Simulation summary

Compound & Space group & System & Method & Remark & Density of states within about 0.2 eV of the Fermi level [states/eV per atom] \\
\hline
MnP-type platinum silicide (100) surface & - & 11.3 Å film & DFT-PBEsol & - & 0.288 \\
PdNiGeSi & P21/m & (010) surface, 5.1 Å film & DFT-PBE & doubtful & 0.410 \\